Simulation summary

| compound | space group | system | theory | remark | result |
|---|---|---|---|---|---|
| alpha-alumina | R-3c | vacancy–Y complex (Vac(O)–Y(Al)), total magnetization (μB): 0 for q = +2, 1 for q = +1, metastable minimum for q = +1 | r2SCAN meta-GGA | this method missed its lab check | ε(1+/2+) − Ev 2.92 eV; Ec − ε(1+/2+) 4.23 eV |
| F-modified a-InGaZnO4 (O → 2 F, 0.9 per nm²), initially bare | - | recoil ejection of GaF from the surface, kick along the outward normal to the group GaF as a whole with ligands that it shared with its neighbours, which has 3 Ga-O, 1 Ga-F and 1 F-In bonds to the surface and whose Ga lies 1.48 Å below the highest atom, 1.16 nm² cell at 0 K, one trajectory after a recoil of 17.18 eV, the departing fragment being the kicked atoms with any ligands that hung on them, less any that have broken away | r2SCAN molecular dynamics | a learned potential made the glass | restoring force acting on the outgoing fragment, t = 82.48 fs 2.45 eV/Å; restoring force acting on the outgoing fragment, t = 103.62 fs 0.45 eV/Å; restoring force acting on the outgoing fragment, t = 126.56 fs 3.30 eV/Å; restoring force acting on the outgoing fragment, t = 158.11 fs 2.06 eV/Å; restoring force acting on the outgoing fragment, t = 191.11 fs -3.38 eV/Å; restoring force acting on the outgoing fragment, t = 224.11 fs -2.77 eV/Å |
| F/SiO2(0001) (α-quartz, F coverage 9.7 nm⁻²) | - | etch step (*O)SiF3 + CH3F(g) → *OCH3 + SiF4(g) (CH3F breaking the last Si-O back bond; once the site has reacted with 1 HF), cell area 1.44 nm² | HSE06-D3(BJ)//r2SCAN+rVV10 | not checked against measurements | adsorption energy E_ads before reaction (negative = exothermic) -0.21 eV |
| the reaction Hf(NH2)CpCl2* → HfCpCl2* + NH2* on Hf/N-terminated HfN(100) | - | - | RPBE//rev-vdW-DF2 | - | activation energy (Ea) relative to the adsorbed reactant state 0.85 eV |
| amorphous ternary oxide containing gallium and zinc in a mole ratio of 1 to 2 | - | Zn atom (bonded to 3 O; to 4 O without the defect; 2.07 Å from the defect) at an O vacancy (charge 0; the missing O was bonded to 1 Ga and 2 Zn; nearest metals Ga at 1.5 Å, Zn at 1.5 Å, Zn at 2.1 Å, Ga at 3.2 Å and Zn at 3.4 Å) | r2SCAN meta-GGA | not checked against measurements; a learned potential made the glass; with the core hole its sign may differ | initial-state Zn 1s core-level binding energy shift relative to the Zn average in the defect-free film 1.01 eV; initial-state Zn 1s core-level binding energy shift relative to the same atom in the defect-free structure 0.84 eV |
| silver | Fm-3m | unsupported (111) film with a thickness of 1.19 nm, made, 5-atomic-layer slab, ordered Cl adsorption on the top side at a coverage of 6.9 × 10¹⁴ atoms/cm² | r2SCAN meta-GGA | not checked against measurements; the adsorbed atoms are so close that they probably repel and overlap | E_ads per Cl atom (vs. ½ Cl2, negative = exothermic, ZPE excluded) -1.24 eV |
| a-SiO_x with x = 1.5 (simulation cell: Si44O66) | - | reaction Si-Si + HCl → Si-Cl + H-Si of one molecule with one Si-Si bond, selected typical bond: 2.37 Å, target Si coordination: 3 O and 1 Si, leaving Si coordination: 2 O and 2 Si, angles to the bond at the leaving atom: 99°, 109°, 117° | PBE0-D3(BJ) on r2SCAN+rVV10 geometries | the same calculation in r2SCAN+rVV10 missed its lab check on reaction energies; the glass is a bond-switching model | overall reaction energy from the free gas molecule and guest-free glass to the product (negative if downhill) -0.48 eV |
| surface-hydroxylated m-ZrO2(-111) (4.5 OH_br/nm²) | - | N atom (bonded to 2 C) of intact adsorbed 1,2,4-triazole, adsorbate coverage of 0.75 per nm² | r2SCAN ΔSCF on r2SCAN+rVV10 geometries | its lab check passed, but had no case like this | N 1s core-level binding energy (CLBE, from the surface's pre-adsorption vacuum level, aligned to one measured peak) 404.16 eV |
| amorphous In-Ga-Zn oxide (In:Ga:Zn = 2:3:1) | - | O atom (bonded to 3 In and 1 Ga; 3.16 Å from the defect) at an O vacancy (charge 0; the missing O was bonded to 1 In, 1 Ga and 1 Zn; nearest metals In at 1.8 Å, Ga at 2.0 Å, Zn at 2.2 Å, In at 3.3 Å and In at 3.5 Å) | r2SCAN meta-GGA | not checked against measurements; a learned potential made the glass; includes a lasting rearrangement of the glass; with the core hole its sign may differ | initial-state O 1s core-level binding energy shift relative to the O average in the defect-free film 0.75 eV; initial-state O 1s core-level binding energy shift relative to the same atom in the defect-free structure -0.23 eV |
| Fd-3m diamond containing 5.5×10²¹ cm⁻³ of substitutional As (3.12% of all C sites) | - | neutral dopants in a periodic supercell, undoped r2SCAN lattice parameters, without SOC | r2SCAN meta-GGA | the same calculation in HSE06 missed its lab check | optical effective mass for the same electron doping modeled by a rigid Fermi-level shift in the undoped host 0.467 m0; unscreened Drude plasma frequency of the pure host with equivalent rigid-band electron doping 4.05 eV |
| In2O3 (Ia-3) with Ce on 6.25% of the In sites (1.9×10²¹ cm⁻³) | - | periodic array of neutral dopants, site beside 6 O, at the undoped r2SCAN lattice, site symmetry 2, no spin-orbit coupling | TASK on r2SCAN geometries | the same calculation in HSE06 missed its lab check; another form is close in energy, and other methods may prefer it; dopant states pin the Fermi level, so the carrier count is an estimate | calculated doping-induced change in the separation of the host-like conduction and valence band edges 0.271 eV |
| pre-reactive complex of Cl with Al(N(CH3)2)3 ahead of the gas-phase abstraction to Al(CH3NCH2)(N(CH3)2)2 + HCl | - | spin multiplicity 2 | PW6B95-D3(BJ)//ωB97X-D3(BJ) | not checked against measurements | enthalpy change from the free reactants at 298 K -280.9 kJ mol⁻¹ |
| W2N | I41/amd | free-standing 0.59 nm diameter [001] nanowire, 18 atoms per repeat, as W12N6, 300 K, current along the wire | RPBE on rescaled r2SCAN geometries | not checked against measurements; functionals differ widely on its moments; gapped, so only thermal carriers conduct and the value is very unsure | ballistic conductance Gb 0.758 G₀; conductance per unit cross-section in the ballistic limit 0.209 ×10¹⁵ S/m²; area-normalized ballistic conductance relative to bulk 0.289; electrical conductivity normalized to the bulk value for the same constant relaxation time 0.138 |
| amorphous ternary oxide containing indium and zinc in a mole ratio of 2 to 1 | - | O atom (bonded to 2 In and 2 Zn; 3.35 Å from the defect) at interstitial H (charge -1; as H on metal; nearest metals In at 1.8 Å, In at 2.0 Å, Zn at 2.9 Å, Zn at 3.1 Å and In at 3.4 Å) | LAK on r2SCAN geometries | such values missed their lab check; a learned potential made the glass; usually not the lowest form at this charge | oxygen-17 quadrupolar coupling C_Q 1.68 MHz |
| Si-substituted GaP (F-43m, P-site dopant fraction 6.25%, dopant concentration 1.5×10²¹ cm⁻³) | - | neutral dopants in a periodic supercell, undoped r2SCAN lattice parameters, without SOC | LAK on r2SCAN geometries | not checked against measurements | change in VBM energy due to doping, with the host atom cores as reference 0.287 eV; valence-band-edge spectral weight after doping 87 %; Si character of the VBM 8.8 %; CBM shift upon doping, with host-core alignment 0.082 eV; fraction of spectral weight preserved at the conduction band edge 99 %; Si character of the CBM 1.3 % |
| amorphous Ga2O3 | - | Ga atom (bonded to 5 O; 3.96 Å from the defect) at an O vacancy (charge 0; the missing O was bonded to 3 Ga; nearest metals Ga at 1.7 Å, Ga at 1.7 Å, Ga at 2.1 Å, Ga at 3.1 Å and Ga at 3.2 Å) | LAK on r2SCAN geometries | such values missed their lab check; a learned potential made the glass | C_Q(⁷¹Ga) 23.6 MHz |
| amorphous multicomponent oxide with In, Ga and Zn cations in a mole ratio of 3:1:1 | - | In atom (bonded to 6 O; 2.60 Å from the defect) at an O vacancy holding two H (charge +2; as one H on metal and a hydroxyl; the missing O was bonded to 1 In and 2 Ga; nearest metals Ga at 1.9 Å, Ga at 2.2 Å, In at 2.8 Å, In at 3.4 Å and In at 3.5 Å) | LAK on r2SCAN geometries | such values missed their lab check, which had only other elements; a learned potential made the glass | ¹¹⁵In NQCC (C_Q) 322 MHz |
| clean GaAs(001)-c(4×4)β | - | neutral B atom on Ga's site, 1.28 nm² cell | ωB97M-V//r2SCAN+rVV10 | r2SCAN+rVV10 missed its lab check | segregation energy from the ninth to the third atomic layer (negative if favorable) -0.89 eV; segregation energy from the ninth to the fifth atomic layer (negative if favourable) -0.08 eV; seventh-layer segregation energy relative to the ninth atomic layer (negative if favorable) -0.09 eV |
| gas-phase ion-pair formation e⁻ + Co(vtms)(CO)(NO) → Co(CO)(NO)⁻ + SiMe3(vinyl)⁺ + e⁻ | - | vtms: vinyltrimethylsilane | ωB97M-V//ωB97X-D3(BJ) | not checked against measurements; spin-contaminated | thermodynamic energy threshold E_thr at 0 K 9.03 eV |
| amorphous ternary oxide containing indium and zinc in a mole ratio of 5 to 1 | - | O atom (bonded to 4 In at 2.09 to 2.39 Å) (the lower in coupling of 2 such), defect-free quenched configuration #3 | r2SCAN meta-GGA | such values missed their lab check; a learned potential made the glass | oxygen-17 quadrupolar coupling C_Q -2.12 MHz; EFG asymmetry parameter η 0.47 |
| pristine AlN(10-10) | - | band of the C-H stretch of CH3 bonded to N (the highest in wavenumber of 6 such; one mode per cell) at the reacting site after the step Hf(NMe2)4 → Hf(NMe2)3* + NMe2*, 0.9 nm² surface cell | rev-vdW-DF2 | not checked against measurements; the product may have lower forms | IR intensity per cell with the field normal to the surface 0.4 km/mol |
| O absorbed interstitially just under the (10-11) surface of Ru | - | oxygen overlayer of 10.6 atoms/nm² (7 per cell), most loosely bound atom at its most stable interstitial site within a depth of 2.15 Å, others left adsorbed | rev-vdW-DF2 | this method missed its lab check on pure metals; a host atom moved far off its site | ΔE relative to on-surface O 2.25 eV |
| wurtzite beryllium oxide | P63mc | Be vacancy defect, spin-polarized, total moment 1 μB at charge state -1 and 0 μB at charge state -2 | r2SCAN meta-GGA | this method missed its lab check | ε(2-/1-) − Ev 1.85 eV; Ec − ε(2-/1-) 6.71 eV |
| reaction Ni(CH2CHCH2)2* → Ni(CH2CHCH2)(CH2CCH2)* + H* on Ni-terminated δ-Ni2Si(100) (axes b < a < c) precovered with 2.9 N(CH3)2 per nm² | - | supercell area of 1.05 nm² | r2SCAN+rVV10//rev-vdW-DF2 | the same calculation in rev-vdW-DF2 missed its lab check on clean surfaces' barriers; the layer rearranges into a higher form than its reference, and a lower one may exist; it binds differently on the clean surface | ETS(covered) − ETS(clean), both relative to the gas phase 1.37 eV |
| MoH(O)2F + SiH4 → MoH2(O)2 + SiH3F (gas-phase ligand exchange) | - | - | transition-state theory with Eckart tunneling on CCSD(T)//ωB97X-D3(BJ) | not checked against measurements; its basis overbinds saddles with such heavy atoms, so the barrier is probably too low | log10 k_HPL at 100 °C (k in cm³/molecule/s) -22.0; log10 k_HPL at 200 °C (k in cm³/molecule/s) -20.1; log10 k_HPL at 300 °C (k in cm³/molecule/s) -18.9; log10 k_HPL at 400 °C (k in cm³/molecule/s) -18.0 |
| ordered Ga0.125Al0.875N | Cm | Cr interstitial, chemically ordered alloy | DD-RSH-CAM | a lower state may be missing; less sure for a partly filled d or f shell; this method missed its lab check | ε(1-/0) − Ev 5.38 eV; Ec − ε(1-/0) 0.61 eV |
| LaF3(0001) | - | ligand transfer F* + BCl3 → Cl* + BFCl2, which hands Cl to a top La atom (originally bonded to 9 F; already with 2 Cl in place of as many F), 1.33 nm² cell | RPBE//r2SCAN+rVV10 | not checked against measurements; other bonds change too | E_ads before reaction (negative = bound) -0.04 eV; energy of the separated products relative to the separated reactants -0.43 eV; energy of reaction from the isolated reactants to the adsorbed products, without desorption -0.27 eV; ΔE_des of the gaseous product -0.17 eV |
| a free-standing (0001) film of 7 cation layers cut from wurtzite (P63mc) GaN | - | 2×2 cell, with 3 × (OH⁻ added on the positive face and H⁺ added on the negative face), doped with 1 In for Ga per 35 Å² cell, dopants in the outermost cation layer at the polarization's negative face | r2SCAN on r2SCAN+rVV10 geometries | not checked against measurements | solution energy (taking up wurtzite InN and giving off wurtzite GaN) 0.560 eV per In |
| Ba-doped polar orthorhombic ZrO2 (Pca2₁) with Ba on 6.25% of cation sites and charge-compensating vacancies on 3.12% of O sites | - | εxx = εyy = 0% referred to the polar phase's (001) plane, this phase's own lowest-energy orientation, one SQS realization, Zr30Ba2O62 | DFT-LDA | not checked against measurements | relative energy (polar Pca2_1 film = 0) 0.0 meV per formula unit |
| SiH2F(ads) → SiHF(ads) + H(ads) on the Pt(111) surface | - | - | RPBE//rev-vdW-DF2 | not checked against measurements | reaction energy with each species adsorbed separately -0.98 eV |
| palladium silicide | P-62m | substitutional Mn on the Si site, most stable of the symmetry-inequivalent sites, chemical-potential limits from the pure elements or the onset of spontaneous vacancies, other compounds neglected | PBEsol on r2SCAN geometries | not checked against measurements | solution energy of Mn under Pd-rich conditions, relative to bulk Mn -0.21 eV; solution energy of Mn under Si-rich conditions, relative to bulk Mn 2.09 eV |
| polar Pca2_1 Hf0.5Zr0.5O2(001) slab between the (110) faces of two tungsten electrodes shorted together | - | 8 cation monolayers, chemically ordered alloy, epitaxially strained bcc W, ideal abrupt monodomain, nonpolar reference cubic fluorite, Pt substituted for the electrode metal in the plane next to the film at the top interface, P pointing toward the bottom, away from the top interface | r2SCAN+rVV10 | not checked against measurements; an electrode reconstructed | normalized out-of-plane polarization P/P_bulk in the middle of the film 96 % |